DFT results

We ran GGA-PBEsol on ordered Hf0.75Ti0.25C in Cmmm and found that its elastic-constant Debye temperature TD is 592.8 K.
We ran N12-SX on InBrCl2 in P1 and found that its calculated band gap is 4.35 eV.